DFT results

formula	symmetry	case	theory	remark	surface energy per unit area [J m-2]
SrPd3Bi2	C2/m	(40-1) surface	DFT (r2SCAN)	-	0.77
Au₇Pd(111)	Fm3̄m	-	r2SCAN+rVV10	-	1.32
In₃Rh₄Sc(114)	I4/mmm	-	DFT (r2SCAN)	-	1.44
PtSi₁₅B₈P₈(021)	C2	-	DFT (r2SCAN)	-	1.54
Mg₃TeO₆(213̄4)	R3̄	-	DFT (r2SCAN)	-	1.53
Bi₂SbSe(101̄7)	R3̄m	-	r2SCAN+rVV10	-	0.42
Hf₅CeSr₂₄O₃₆(21̄1̄1)	P3̄	-	DFT (r2SCAN)	-	1.01
Nb₂SmN₄(131)	Cmcm	-	DFT (r2SCAN)	-	1.37
Er3InN	Pm-3m	(110) surface	DFT (r2SCAN)	-	1.55
Al₂AuTh(132)	Cmcm	-	DFT (r2SCAN)	-	1.15
Mo₄W₃Nb₂(219)	I4/mmm	-	DFT (r2SCAN)	-	3.27
ScZr2Sb	I-4	(001) surface	r2SCAN+rVV10	-	1.60
ScTe(101̄0)	P6₃/mmc	-	r2SCAN+rVV10	-	0.73
LuCoB4	Pbam	(101) surface, no spin	DFT (r2SCAN)	-	2.62
Bi8In4CrNb3O28	P1	(01-1) surface	DFT (r2SCAN)	-	0.68
ordered W₀.₈₇₅Mo₀.₁₂₅(101̄0)	R3̄m	-	DFT (PBEsol)	-	3.72
Th2Tl	I4/mcm	(332) surface	DFT (r2SCAN)	-	1.09
monoclinic RbTaO3	C2/m	(001) surface	DFT (r2SCAN)	-	0.38
GaNdTe₂(011)	Pmc2₁	-	r2SCAN+rVV10	perhaps lowered by a distortion	0.58
GaTa(111)	Cmcm	-	DFT (r2SCAN)	-	1.72
Rh₃NbTa₂(100)	Pmma	-	DFT (r2SCAN)	-	2.36
CuSr₃Ge₂(201)	Pnma	-	r2SCAN+rVV10	-	0.77
AlZn₂O₂N(100)	Cmc2₁	-	DFT (r2SCAN)	-	0.97
NbNi₂BO₆(210)	Pnma	-	DFT (r2SCAN)	-	1.09
InAuMg(111)	F4̄3m	-	DFT (r2SCAN)	-	0.77
columbite-type Ti₂ZrO₆(310)	-	-	DFT (r2SCAN)	-	1.33
Y5Sb3	P63/mcm	(10-10) surface	r2SCAN+rVV10	-	1.12
delafossite CuLaO₂(011̄2)	-	-	DFT (r2SCAN)	-	0.60
PtLi(101̄0)	P6̄m2	-	DFT (r2SCAN)	-	1.39
CuHf₂N(150)	Cmcm	-	DFT (PBEsol)	-	1.83
CuInSnS4	Imma	(001) surface	r2SCAN+rVV10	-	0.65
Cs2AgBiCl6 double perovskite	Fm-3m	(110) surface	r2SCAN+rVV10	-	0.29